Calculated properties

Q: What does rev-vdW-DF2 give for a neutral H interstitial in TiTa2VSi8 (space group C2) (36-atom cell, from the pure elements) (remark: doubtful: it includes the strain energy of another functional's geometry)?
A: The E_form is 1.4 eV.